First-principles data

| Compound | Symmetry | Case | Theory | Remark | Result |
|---|---|---|---|---|---|
| wurtzite aluminum nitride | - | defect pair of an aluminum monovacancy and aluminum-site hafnium (V_{Al}–Hf_{Al}), charge -1, spin 1/2, about C1 symmetry, nucleus: Al with 4 N at 1.88 to 1.90 Å, 4.6 Å from the atom with the most spin | HSE06 | the isotropic part lacks core polarization | isotropic ²⁷Al hyperfine coupling a 5.46 MHz; axial ²⁷Al hyperfine coupling b (A∥ = a + 2b) 1.09 MHz |
| alpha-quartz germanium dioxide | - | silicon at an interstitial site (Si_{i}) | r2SCAN with HSE06 band edges | a lower state may be missing; an unsure finite-size correction; the guest may have taken a host atom's site | relaxation energy (electron capture at charge +3) 1.25 eV; mean phonon energy (electron capture at charge +3) 49 meV; lower bound on the Huang Rhys factor (electron capture at charge +3) 25.5; classical barrier to nonradiative capture (electron capture at charge +3) 1.43 eV |
| Si(100)-(2×1):Cl surface (one Cl per dimer atom) after substitution of F for Cl at 0.8 sites/nm² | - | recoil ejection of SiF from the surface, 8.288 eV of recoil energy imparted along the outward normal to the entire SiF moiety, attached via 3 Si–Si bonds with its Si lying 1.95 Å beneath the topmost atom, 1.18 nm² simulation cell, 0 K, single run | r2SCAN molecular dynamics | - | kinetic energy of the SiF along the normal (at 9.09 fs) 7.29 eV; kinetic energy of the SiF along the normal (at 19.07 fs) 5.12 eV; kinetic energy of the SiF along the normal (at 31.17 fs) 3.12 eV; kinetic energy of the SiF along the normal (at 46.39 fs) 2.39 eV; kinetic energy of the SiF along the normal (at 64.98 fs) 1.89 eV; kinetic energy of the SiF along the normal (at 82.83 fs) 1.45 eV |
| hydrogenated silicon-rich silicon nitride (SRN, a-SiN:H, H atomic fraction 13%) represented by Si52N56H16 | - | reaction Si-H + HBr → Si-Br + H2 of one molecule with one Si-H bond, at one 1.5 Å bond picked for a low transition state and for a low product, with the attacked Si bonded to 1 H, 2 N and 1 Si, and the leaving H to 1 Si | r2SCAN on r2SCAN+rVV10 geometries | not checked against measurements; the glass is a bond-switching model | energy of the molecule beside the bond before it reacts (relative to the free gas and the empty glass) 0.03 eV |
| CH3CCH* on Al-terminated D0₂₃ (tI16) ZrAl3(110) | - | - | RPBE//rev-vdW-DF2 | the same calculation in rev-vdW-DF2 missed its lab check | adsorption energy (negative if bound) -1.50 eV; formation energy (against CH4(g) and H2(g)) 3.47 eV |
| the reaction SiH4* + Cl* → SiH3* + HCl* on Rh(211) precovered with 5.6 Cl per nm² | - | 1.07 nm² cell | harmonic transition-state theory on RPBE//rev-vdW-DF2 | an adsorbed state may be short-lived; only an estimate, as no saddle converged | log10 of the backward rate constant in s⁻¹ (300 °C, per site at unit coverages) -5.1 |
| dangling bond of Si3≡Si• type near the Si(001)/HfO2 interface | - | 0.6 Å into the Si from interface 1, the upper (001) face of Si against HfO2, total charge -1, reaction: Si-H + H in a bond of the channel → bare Si + H2 | HISS + transition-state theory with a kT/h prefactor | one path at one site in one model; the same calculation in HSE06 missed its lab check | log10 of the zero-point-corrected forward rate per second (at 125 °C) 1.0; log10 of the zero-point-corrected forward rate per second (at 400 °C) 6.1 |
| monoclinic hafnium oxide | P21/c | defect pair of oxygen-site sulfur and hafnium-site niobium (S_{O}–Nb_{Hf}), charge +1, on the O site with 3 Hf at 2.04 to 2.14 Å, atom: Hf with 6 O at 2.03 to 2.25 Å and 1 S at 2.57 Å, 2.6 Å from the defect | r2SCAN ΔSCF | such values missed their lab check, which had only other elements; the frozen core may make Hf's shifts 10 to 20% too large | core-level Hf 4f binding-energy shift (relative to the perfect crystal) 0.14 eV; initial-state part of the Hf 4f shift (relative to the perfect crystal) 0.29 eV; final-state (screening) part of the Hf 4f shift (relative to the perfect crystal) -0.15 eV |
| InF3 (01-12) surface | - | ligand transfer F* + AlCl(CH3)2 → CH3* + AlFCl(CH3), which hands CH3 to a top In atom (originally bonded to 6 F; already with 2 CH3 in place of as many F), 1.17 nm² supercell | r2SCAN+rVV10 | other bonds change too | zero-point correction to the activation barrier (from the adsorbed state) -0.04 eV; zero-point correction to the transition-state energy (relative to the separated reactants) 0.01 eV; zero-point correction to the reaction energy (from the separated reactants to the separated products) 0.02 eV |
| EtSH adsorbed on α-cristobalite SiO2(101) with 4.9 OCH3 per nm² | - | molecular adsorbate, areal density 0.61 nm⁻² | rev-vdW-DF2//r2SCAN+rVV10 | not checked against measurements; distant slab atoms move, so it may depend on the cell's size; at best metastable, as a reacted form is lower in r2SCAN+rVV10 | adsorption energy (negative if bound) -0.37 eV |
| the aqueous cleavage of the Si-Ge bond of SiH3-GeH3 (a cluster model of SiGe) by F⁻ with NH4⁺ | - | 3 further explicit waters, etchant at 1 mol/L, its parts already together, associative path | ωB97M-V/SMD//B3LYP-D4 | this method missed its lab check | Gibbs energy of the product complex relative to the separated reactants (25 °C) -22.9 kJ/mol |
| clean Pt(111) surface | - | surface Pt atom (bonded to 9 Pt, and to Cl and Ta of the adsorbate; 0.2 Å above the adsorbate-free surface's top heavy atom) beside the adsorbed product of the step TaCl5 → TaCl4* + Cl*, surface coverage 0.94 nm⁻² | PBEsol ΔSCF on r2SCAN+rVV10 geometries | its lab check passed, but had no case like this; the program warned about the relaxation's electronic state; the product may have lower forms | core-level Pt 4f7/2 binding energy (from the Fermi level, calibrated to one measured line) 71.11 eV; core-level Pt 4f7/2 binding-energy shift (relative to the substrate's own line) 0.05 eV |
| anatase-type TiO2–SnO2 superlattice with (001) stacking | - | repeat unit of 1 then 1 cation planes, zero applied stress, space group I-4m2, ideal anatase parent-cell axes, a ≤ b | PBEsol | the same calculation in r2SCAN+rVV10 missed its lab check | soft-mode share of the ionic permittivity along a 0.72; soft-mode share of the ionic permittivity along b 0.72 |
| gaseous SiCl2(NEt2) | - | name: dichloro(diethylamido)silicon | CCSD(T)//ωB97X-D3(BJ) | not checked against measurements | vertical ionization energy 7.52 eV; adiabatic ionization energy 6.47 eV; vertical electron affinity 1.16 eV; adiabatic electron affinity 2.30 eV; anion vertical detachment energy 3.30 eV |
| tungsten | Im-3m | randomly placed Br atoms on W sites, concentration of 3.0 per 100 host sites, no thermal vibrations, isotropic average | LDA + Kubo-Greenwood on PBEsol geometries | spin-orbit coupling, which is left out, would probably raise it | residual resistivity 32.5 μΩ cm; residual resistivity per defect concentration 11 μΩ cm per % of sites |
| Al3Sc | Pm-3m | Zr on Al's site, rich limits set by the pure elements or spontaneous vacancies, ignoring other compounds | RPBE on r2SCAN geometries | not checked against measurements | solution energy (Al-rich, Zr from bulk Zr) 0.98 eV; solution energy (Sc-rich, Zr from bulk Zr) 0.40 eV |
| In-Zn-O in the amorphous phase (In:Zn at. ratio 2:1) | - | O atom (bonded to 4 In; 2.54 Å from the defect) at an O vacancy holding one H (charge -1; as H on metal; the missing O was bonded to 3 In; nearest metals In at 1.7 Å, In at 1.9 Å, In at 2.2 Å, In at 3.3 Å and In at 3.7 Å) | r2SCAN | such values missed their lab check; a learned potential made the glass; it may ionize in a larger cell; metals trap two of the electrons, and in HSE06 such forms are almost never as stable as charge +1 | quadrupole coupling C_Q of ¹⁷O 1.70 MHz; field-gradient asymmetry η 0.35 |
| monoclinic (P21/c) ZrO2 with Mg on 6.25% of the cation sites and compensating vacancies on 3.12% of the O sites | - | clamped to the polar phase's (111) plane at +2% biaxial strain, in its own lowest orientation, one quasi-random Zr30Mg2O62 cell | HSE06 on r2SCAN+rVV10 geometries | not checked against measurements | computed band gap (counting any defect levels) 5.16 eV |
| a free-standing (101) film of 6 cation layers cut from anatase (I41/amd) TiO2 | - | 2×1 cell, bare, doped with 1 Y for Ti and 1 interstitial H per 39 Å² cell, dopants in the second cation layer | one-shot HSE06 on r2SCAN+rVV10 orbitals and geometries | not checked against measurements; one-shot gaps come out too wide in this compound; the k-mesh can miss a band edge | electron affinity (face near the dopants) 3.99 eV; electron affinity (far face) 4.22 eV; computed band gap (counting any surface states) 4.16 eV |
| PH3* dissociation to PH2* + H* on the RuAl(110) surface exposing both Al and Ru | - | - | harmonic transition-state theory on r2SCAN+rVV10//rev-vdW-DF2 | the same calculation in rev-vdW-DF2 missed its lab check on barriers; the saddle is mainly another motion than the bond's breaking; the slab's lower magnetic state isn't used | log10 of the forward rate constant in s⁻¹ (200 °C) 11.5; log10 of the forward rate constant in s⁻¹ (300 °C) 11.5; log10 of the forward rate constant in s⁻¹ (400 °C) 11.6; log10 of the backward rate constant in s⁻¹ (300 °C, per site at unit coverages) 1.5; log10 of the reaction probability per collision from the gas (300 °C) 0.0 |
| Al(CH3)2 adsorbed on Al-terminated θ-CuAl2(001) precovered with 1.1 iPr-amd per nm² | - | 1.83 nm² cell, iPr-amd: N,N'-diisopropylacetamidinate | rev-vdW-DF2 | this method missed its lab check on clean surfaces | formation energy (against Al(s), CH4(g) and H2(g)) 0.77 eV |
| a single Ti adatom at an A step (with a square microfacet) of Os(0001) | - | - | PBEsol | - | energy at the step's foot relative to the terrace -1.245 eV |
| unterminated 4H-SiC(11-20) surface | - | C atom (bonded to 2 H, O and C) of intact adsorbed EtOH, surface coverage 0.93 nm⁻² | HSE06 ΔSCF on r2SCAN+rVV10 geometries | at best metastable, as a reacted form is lower; less sure, as electrons probably drifted into a level that the hole pulls down | core-level C 1s binding energy (from the vacuum level of the adsorbate-free surface, calibrated to one measured line) 292.33 eV; core-level C 1s binding-energy shift (relative to the substrate's own line) 4.44 eV |
| amorphous In2O3 | - | O atom (bonded to 4 In; 2.68 Å from the defect) at an O vacancy (charge +2; the missing O was bonded to 4 In; nearest metals In at 2.3 Å, In at 2.5 Å, In at 2.5 Å, In at 2.7 Å and In at 3.7 Å) | r2SCAN | such values missed their lab check; a learned potential made the glass | quadrupole coupling C_Q of ¹⁷O 2.93 MHz; field-gradient asymmetry η 0.89 |
| rutile titanium dioxide | P42/mnm | titanium-site vanadium, spin-polarized, total moment 1 μB at charge state 0 and 2 μB at charge state -1 | r2SCAN | depends on the cell's size; the host also self-traps holes; from an extrapolated curve; such barriers missed their lab check, and real ones can be far lower | Marcus capture barrier (hole capture at charge -1) 0.31 eV |
| one nitrogen atom adsorbed on a 1T-phase SnS2 monolayer | - | - | PBEsol | the same calculation in r2SCAN+rVV10 missed its lab check on barriers; the adatom is metastable, as it's lower once it enters or rearranges the surface; it may sink or react before it hops | hopping diffusion barrier in the easiest direction 1.055 eV |
| pristine p(2×2)-reconstructed Ge(100) with buckled dimers | - | Si atom (in Cl3Si; bonded to 3 Cl, and to Ge of the surface) of the adsorbed product of the step SiCl3* → SiCl2* + Cl* (earlier: Si2Cl6 dissociates at its bond to SiCl3; SiCl3 = trichlorosilyl), surface coverage 0.78 nm⁻² | r2SCAN ΔSCF on r2SCAN+rVV10 geometries | not checked against measurements; the product may have lower forms | core-level Si 2p3/2 binding-energy shift (relative to Si bonded to 3 Cl and Si in gaseous Si2Cl6) -2.14 eV; initial-state part of the Si 2p3/2 shift (relative to Si bonded to 3 Cl and Si in gaseous Si2Cl6) -0.27 eV; final-state (screening) part of the Si 2p3/2 shift (relative to Si bonded to 3 Cl and Si in gaseous Si2Cl6) -1.87 eV |
| Ru occupying W sites at the (211) twin boundary of C11b WSi2 | - | most compressed W substitutional site, solute coverage 1/0.85 nm⁻² | r2SCAN | not checked against measurements | segregation energy from a substitutional site in bulk WSi2 (negative if bound) -0.43 eV |
| near-interface N vacancy in Si3N4/Si(111) | - | distance to interface 1 = 3.2 Å, in a-Si3N4, Si coordination number 3 | HSE06 | one site in one model; this method missed its lab check | isotropic Si-29 hyperfine coupling of the atom with the most spin (charge state 0) -747.6 MHz |
| niobium nitride | P-6m2 | niobium-site germanium (Ge_{Nb}) | r2SCAN | not checked against measurements | solution energy (against bulk Ge and bulk Nb) 4.96 eV |
| otherwise H-passivated C(111) diamond surface | - | reaction H(g) + CH3* → CH4(g) (abstraction by a radical) at a surface C atom, H adsorbed on a neighbouring C atom, 0.88 nm² slab cell | ωB97M-V//r2SCAN+rVV10 | not checked against measurements | adsorption energy before reaction (negative if bound) 0.02 eV; reaction energy (from the separated reactants to the separated products) -0.95 eV; reaction energy (from the separated reactants to the adsorbed products, before desorption) -1.10 eV; desorption energy of the gaseous product 0.16 eV |
| nickel monosilicide | Pnma | randomly placed V atoms on Ni sites, Mott two-current model, 12.0 in every 100 lattice sites, equivalent to 24% of Ni sites, spins initialized ferromagnetically, lattice vibrations neglected, direction-averaged | LDA + Kubo-Greenwood on PBEsol geometries | spin mixing could raise it; a cell changed shape, which a film might not allow | residual resistivity 203 μΩ cm; residual resistivity per defect concentration 17 μΩ cm per % of sites |